DFT results

cubic TiGa₃N₄ (Pm3̄m)
functional: HSE06 hybrid DFT
remark: doubtful: it includes the strain energy of another functional's geometry
formation energy referenced to the Fm3̄m phases of GaN and TiN: 155.8 meV atom⁻¹